| crystal | functional | result |
|---|---|---|
| substitutional In on Si site 4 (1 Mo and 2 Si neighbors) in layer 2 of the a-Mo0.33Si0.67/Si interface (sample 1) | r2SCAN (VASP, relaxed, spin orbit: False) | segregation energy from the bulk -1.49 eV; shift of the electron barrier -0.0507 eV; volume added by the dopant 7.16 Å³ |
| the insertion of AlCl into H3Si-NHSiH3 | OrbMol (a learned potential, on PBE0 structures) | binding energy of the complex 24.76 kJ/mol; insertion barrier 82.27 kJ/mol; reaction energy -107.45 kJ/mol |